Q: What does r2SCAN+rVV10 give for Mn_Co in tetragonal Y₂CoNiB₂N₂ (#115) (1 in 4)?
A: The ΔE_sub is 0.6 eV.

Q: What does r2SCAN meta-GGA give for Ga_Pb in rhombohedral Rb₄PbBr₆ (#167) (1 in 4)?
A: The ΔE_sub is 1.5 eV.